Simulation summary

Compound, Space group, System, Theory, Remark, Result
Nb8Pt, #139, "(1 1 0) face, 13.7 Å slab", hybrid DFT (HSE06), -, computed energy gap 0.0 eV
AgPd5Al, P1, -, DFT (PBEsol), -, V/N 15 Å3/atom
MoVS3Se, Pmm2, -, HISS, -, DOS within ~0.4 eV of E_F 0.300 states/eV per atom
Mg4AgGa5, #123, "(1 1 0) face, 4.2 Å slab", r2SCAN+SOC, doubtful, DOS within ~0.2 eV of E_F 0.347 states/eV per atom